DFT results

Q: What does PBEsol + defect scattering theory give for interstitial N in HfAl (Cmcm) (remark: not checked against measurements)?
A: The Tr(Δρ0)/(3c) (c → 0) is 16.3 μΩ cm per at.%.

Task: estimate the ωB97M-V/SMD//B3LYP-D4 result for the first transition state in the aqueous cleavage of the Si-O bond of Si(CH3)(OH)2-OSiH3 (a cluster model of a low-k organosilicate) by acid hydrolysis with H3O⁺ (3 further explicit waters, etchant at 1 mol/L, associative path; at this point: Si-O forms and 2 H transfers).
Answer: Wiberg bond index of the Si–O bond to the leaving group 0.46, IAO charge on the central Si atom 1.79 e, IAO partial charge of the leaving oxygen atom -0.88 e and WBI of the forming Si–O bond 0.34

Task: estimate the LAK on r2SCAN geometries result for an O atom (bonded to 2 In, 1 Ga and 1 Zn; 2.98 Å from the defect) at an O vacancy holding two H (charge 0; as two H on metals; the missing O was bonded to 1 In and 2 Ga; nearest metals Ga at 1.6 Å, In at 2.2 Å, Ga at 2.5 Å, Zn at 2.9 Å and Ga at 3.6 Å) in amorphous InGaZnO₄ with a low mass density of 5.53 g cm⁻³ (remark: such values missed their lab check; a learned potential made the glass).
Answer: C_Q(¹⁷O) 2.83 MHz

Task: estimate the PBEsol ΔSCF on HSE06 geometries result for the mean line of the regular O atoms inside the amorphous SiO2 in a stack of nitrogen-containing SiO₂ on the ±(0001) surfaces of 4H-SiC (remark: one small model of the interface).
Answer: O 1s core-level binding energy referenced to the VBM of 4H-SiC and calibrated against one experimental peak 531.56 eV

Q: What does HSE06 hybrid DFT give for a vacancy of O in alpha-Al2O3 (R-3c) (charge -1, spin 1/2, about C1 symmetry, nucleus: O with 4 Al at 1.81 to 2.02 Å, 4.29 Å from the atom with the most spin) (remark: this charge is never the stable one)?
A: The Np↑ − Np↓ in the atom's PAW sphere is 0.030 electrons.

Task: estimate the transition-state theory on HSE06-D3(BJ)//r2SCAN+rVV10 result for MoO2Cl2 adsorbed on a full inhibitor layer of trimethoxy(propyl)silane (bound by Si(nPr)(OMe)3 + H* → SiC5H13O2* + CH4O; 2.3 per nm²) on hydroxylated m-ZrO₂(1̄11) with 4.5 × 10¹⁴ bridging OH/cm² (1.33 nm² cell) (remark: not checked against measurements; with estimated vibrations).
Answer: base-10 logarithm of the rate constant for desorption of the intact molecule in s⁻¹ at 250 °C 13.0

Q: What does rev-vdW-DF2 give for the formation of solid molybdenum from MoOCl₃(g) and 3/2 CH₃OH(g) with evolution of 3/2 HCHO(g), 1/2 O₂(g) and 3 HCl(g) (remark: this method missed its lab check, putting depositions too far uphill)?
A: The electronic contribution to the reaction energy is 4.59 eV, the ΔG_rxn (200 °C, each gas at 1 bar) is 2.80 eV, the ΔG_rxn (300 °C, each gas at 1 bar) is 2.51 eV and the ΔG_rxn (400 °C, each gas at 1 bar) is 2.22 eV.

Task: estimate the r2SCAN+rVV10 result for the reaction O-H* + Cu(dmap)2 → O-Cu(dmap)* + Hdmap (first ligand exchange; dmap = 1-dimethylamino-2-propoxo) on α-cristobalite SiO2(101) with 4.9 single silanols per nm² (1.63 nm² cell) (remark: not checked against measurements).
Answer: adsorption energy prior to reaction, negative for binding -1.93 eV, reaction energy ΔE, separated reactants → separated products -0.30 eV, E(separated products, best site found) − E(separated reactants) -0.60 eV, energy change from separated reactants to products still adsorbed on the surface -1.86 eV and E_des (product) 1.56 eV

Q: What does HSE06 hybrid DFT give for a Ba_In center in zinc blende indium monophosphide (remark: not checked against measurements)?
A: The highest stable charge state is 1 e and the lowest stable charge state is -1 e.

Task: estimate the r2SCAN meta-GGA result for vacancy-compensated Ca-doped wurtzite Al₀.₇₅Sc₀.₂₅N (Ca on 6.25% of cation sites, vacancies on 2.08% of N sites) (stress-free, one quasi-random Al33Sc12Ca3N47 cell, uniform polarization reversal through the layered hexagonal structure) (remark: the same calculation in r2SCAN+rVV10 missed its lab check; real films switch at far lower fields).
Answer: theoretical intrinsic coercivity from the steepest slope of the polarization-reversal path, forward 17.0 MV/cm and theoretical intrinsic coercivity from the steepest slope of the polarization-reversal path, backward 13.3 MV/cm

Task: estimate the HSE06-D3(BJ)//r2SCAN+rVV10 result for the reaction Si2H6(g) + Cl* → SiH3* + SiH3Cl(g) (exchange with a surface group; the two bonds swap partners) at a surface Si atom on Cl-terminated Si(001)-(2×1) (2.36 nm² cell) (remark: not checked against measurements; includes a rearrangement after desorption).
Answer: E_des (product) -0.06 eV

Q: What does PBE0-D3(BJ) give for the gas-phase reaction GeMe(OH)3 → Ge(OH)3 + Me?
A: The ΔH_diss(298 K) of the bond is 332.6 kJ mol⁻¹ and the reaction entropy change at 298 K, 1 bar is 165 J/(mol K).

Q: What does ωB97M-V//ωB97X-D3(BJ) give for gaseous CuCp(SMe2) (name: (cyclopentadienyl)(dimethyl sulfide)copper)?
A: The energy change of the cation on relaxation from the neutral geometry is -0.13 eV.

Task: estimate the rev-vdW-DF2 result for an adlayer of cod on Al/Ir-terminated IrAl(110) (1.79 nm² cell, cod: 1,5-cyclooctadiene) (remark: not checked against measurements).
Answer: mean energy of adsorption per adsorbed species at 0.6 nm⁻² (more negative = stronger binding, zero = unbound) -1.87 eV, mean energy of adsorption per adsorbed species at 1.1 nm⁻² (more negative = stronger binding, zero = unbound) -1.74 eV, mean energy of adsorption per adsorbed species at 1.7 nm⁻² (more negative = stronger binding, zero = unbound) -1.54 eV, mean energy of adsorption per adsorbed species at 2.2 nm⁻² (more negative = stronger binding, zero = unbound) -1.45 eV, mean energy of adsorption per adsorbed species at 2.8 nm⁻² (more negative = stronger binding, zero = unbound) -1.37 eV and mean energy of adsorption per adsorbed species at 3.4 nm⁻² (more negative = stronger binding, zero = unbound) -1.10 eV

Q: What does transition-state theory on RPBE with PBEsol's prefactor give for a single Ni adatom at a type-A step edge (square microfacet) of Ru(0001) (remark: the same calculation in r2SCAN+rVV10 missed its lab check on barriers)?
A: The rate constant k(25 °C) per path for terrace hops is 9.3e+07 s⁻¹, the rate constant k(100 °C) per path for terrace hops is 7.7e+08 s⁻¹, the rate constant k(250 °C) per path for terrace hops is 8.6e+09 s⁻¹ and the rate constant k(400 °C) per path for terrace hops is 3.3e+10 s⁻¹.

Task: estimate the RPBE-D3//r2SCAN+rVV10 result for acetylacetone (enol) adsorbed on Si0.5Ge0.5(100)-(2×1), with one H on each dimer atom (coverage 0.82 per nm², reacted: C5H9O2 (with H from the surface, on Si), 1 O-H bond opened and 1 O-H bond formed) (remark: not checked against measurements; one random arrangement of the alloy; other products may be lower).
Answer: E_ads for reactive adsorption from the gas phase (negative if exothermic) -0.92 eV